At the vdW-DF3-opt2 level, cubic Y₂PtPd [Fm-3m, #225] (remark: without LO-TO splitting) shows a highest optical phonon frequency at Γ of 177 cm-1. At the DFT-PBEsol level, tetragonal Cs₂RuClBr₅ [I4mm, #107] (remark: without LO-TO splitting) shows a highest optical phonon frequency at Γ of 300 cm-1. According to DFT-PBEsol, InMnVBr6 [P312] (remark: without LO-TO splitting) has a highest optical phonon frequency at Γ of 240 cm-1. According to DFT-HSE06, cubic CoAl₇ [Fm-3m, #225] (on the lattice of CoPd7) (remark: doubtful; without LO-TO splitting) has a highest optical phonon frequency at Γ of 388 cm-1. At the DFT-HSE06 level, β-bismuth tetratitanate (remark: without LO-TO splitting) shows a highest optical phonon frequency at Γ of 917 cm-1. According to PET-MAD-S 1.6 (machine-learned potential), beta-nickel monoaluminide (-2% uniaxial strain along [110]) (remark: without LO-TO splitting) has a highest optical phonon frequency at Γ of 316 cm-1. At the rev-vdW-DF2 level, triclinic HgAsAlSeTe₃ [P1, #1] (remark: without LO-TO splitting) shows a highest optical phonon frequency at Γ of 364 cm-1. According to DFT (LDA), orthorhombic InGaS₂Se [Cmc2₁, #36] (remark: without LO-TO splitting) has a highest optical phonon frequency at Γ of 384 cm-1.